First-principles data

Task: estimate the GGA-PBEsol result for a (100) slab of Pt3Au2Cu (thickness: approx. 9 Å, indexing: ordered cell, substitution: Ni for outermost Au).
Answer: magnetic moment per atom 0.23 μB per atom

Task: estimate the r2SCAN+rVV10 result for PdPtSe4O10 (space group P-1) (remark: doubtful: it includes the strain energy of another functional's geometry).
Answer: E_f -0.72 eV atom⁻¹

Q: What does HSEsol give for a two-dimensional structure of ordered GeS0.5Se0.5 (with -1.2% equibiaxial strain applied in the sheet plane)?
A: The IP is 4.85 eV.

Task: estimate the GGA-PBEsol result for AuSn3 (space group P4/mmm, #123).
Answer: volume 25.5 A^3/atom

Q: What does WC give for B1 lithium bromide(001) surface (13.8 Å thick) (remark: doubtful: it includes the strain energy of another functional's geometry)?
A: The specific surface energy is 0.15 J/m².

Task: estimate the GGA-PBEsol result for rock salt lead sulphide(110) surface (6.4 Å thick) (remark: doubtful: it includes the strain energy of another functional's geometry).
Answer: specific surface energy 0.67 J/m²

Task: estimate the GGA-PBE result for a two-dimensional structure of antimony tritelluride.
Answer: a-axis length 4.312 Å and height difference Δz between the highest and lowest atoms 7.419 Å

Task: estimate the GGA-PBEsol result for zinc blende tin monocarbide(110) surface (5.3 Å thick hydrogen-passivated film).
Answer: film thickness t between the outermost non-hydrogen atom centers 3.538 Å and d_min (non-H atoms only) 2.156 Å

Q: What does PET-MAD-S 1.6+D3(BJ) (machine-learned potential) give for Mg2CdHgI8 (space group Pm, #6)?
A: The volume is 40.1 A^3/atom.

Q: What does PET-OMat-S (machine-learned potential) give for Fe2CoPd(110) surface (space group P4/mmm, #123) (7.6 Å thick)?
A: The specific surface energy is 1.99 J/m².

Task: estimate the DFT-LDA result for FeRu (space group P4/mmm) (remark: doubtful).
Answer: DOS within ~0.2 eV of EF 1.338 states/eV per atom and avg. Fermi velocity vF 4.484 10⁵ m/s

Task: estimate the HSE06@PBE result for potassium bismuthate (space group R-3, #148).
Answer: theoretical band-gap energy 2.38 eV
When KBiO3 (phase not stated) is measured, the band gap is 2.04 eV.

Q: What does GGA-PBEsol give for a neutral boron vacancy defect (9-fold site) in MoFe2B4 (space group Immm, #71) (35-atom host supercell)?
A: The DOS within ~0.4 eV of EF is 0.564 states/eV per atom, the spin polarization ratio near the Fermi energy is -49.31 %, the M_tot per cell is 9.479 μ_B and the maximum spin magnetic moment on a single atom is 1.787 μ_B.

Task: estimate the GGA-PBE result for neutral niobium on the lithium site in ilmenite-type lithium metaniobate (space group R-3, #148) (40-atom host supercell, chemical potentials taken from the elemental phases).
Answer: energy of formation 2.82 eV

Q: What does GGA-PBEsol give for bismuth incorporated on the copper sublattice in copper cobalt sulfide (space group I4_1/amd, #141) (sublattice concentration 1/4)?
A: The a-axis length is 6.721 Å, the lattice parameter c is 9.551 Å, the ⟨d⟩ from the doped site to its 4 NNs is 2.554 Å and the lattice volume change on a per-atom basis is 6.301 %.

Q: What does DFT-LDA give for nitrogen incorporated on the carbon sublattice in Si2GeC (space group P6_3mc, #186) (sublattice concentration 1/8) (remark: doubtful: it includes the strain energy of another functional's geometry)?
A: The energy of substitution is -0.55 eV.

Task: estimate the optB86b-vdW result for TaNbWP3 (space group P3m1, #156).
Answer: DOS within ~0.4 eV of EF 0.344 states/eV per atom

Task: estimate the r²SCAN result for the (010) surface of W2Si3Ge (space group Amm2) (4.6 Å film).
Answer: WF 4.55 eV

Q: What does LDA+SOC give for yttrium monosulphide (space group Immm, #71)?
A: The DOS within ~0.4 eV of EF is 0.426 states/eV per atom.

Task: estimate the r²SCAN result for a neutral carbon interstitial defect in tantalum digermanide (space group P3_212, #153) (27-atom host supercell).
Answer: largest atomic shift in the host crystal 0.281 Å

Task: estimate the r²SCAN result for Ge2SiC(11-20) surface (space group P3m1, #156) (7.0 Å thick) (remark: doubtful: it includes the strain energy of another functional's geometry).
Answer: specific surface energy 0.50 J/m²

Q: What does MACE-MPA-0 (machine-learned potential) give for Ba2TiNbO6 (space group P4/mmm, #123)?
A: The volume is 13.8 A^3/atom.

Q: What does GGA-PBE give for CoFe(11-20) surface (space group P-6m2, #187) (4.8 Å thick)?
A: The DOS within ~0.2 eV of EF is 1.109 states/eV per atom and the spin polarization ratio near the Fermi energy is -66.25 %.

Task: estimate the PBE+D3(BJ) result for ordered Cd0.5Zn0.5Te(11-20) surface (space group P3m1, #156) (6.8 Å thick).
Answer: IP 5.48 eV

Task: estimate the GGA-PBE result for neutral carbon on the silicon site in wurtzite carborundum (supercell of 48 atoms, under carbon-rich conditions).
Answer: energy of formation 2.94 eV

Task: estimate the GGA-PBEsol result for HfTiGeSiO8 (space group Pm, #6).
Answer: CBM effective mass 0.95 m0

Q: What does DFT-LDA give for FeTi2S4 (space group C2/m, #12)?
A: The volume is 14.3 A^3/atom.

Task: estimate the HSE06@PBE result for Ga2AlAs3(100) surface (space group Imm2, #44) (6.0 Å thick).
Answer: electron affinity 4.61 eV

Task: estimate the PBEsol+D3(BJ) result for neutral aluminum on the indium site in CdInAlO4 (space group Cm, #8) ((11-20) biaxial strain ε = -1.6% (indexed on the ordered crystal's axes), 28 atoms per cell).
Answer: theoretical largest energy gap near the Fermi level 0.932 eV and theoretical energy of the lowest unoccupied state relative to the highest occupied state 0.932 eV

Q: What does r²SCAN give for As substituting for P in Pd5InP (space group P4/mmm) (25% As)?
A: The a-axis length is 3.972 Å, the lattice parameter c is 6.979 Å, the ⟨d⟩ from the doped site to its 8 NNs is 2.484 Å and the lattice volume change on a per-atom basis is 1.074 %.

Task: estimate the GGA-PBE result for Y2Sc3AlN6(010) surface (space group C2/m, #12) (4.9 Å thick).
Answer: WF 2.88 eV

Task: estimate the GGA-PBEsol result for a neutral fluorine vacancy defect (site 2 of 4) in ordered Mg0.75Cd0.25F2 (space group Pmmm, #47) (36-atom host supercell).
Answer: theoretical largest energy gap near the Fermi level 4.138 eV and theoretical energy of the lowest unoccupied state relative to the highest occupied state 0.000 eV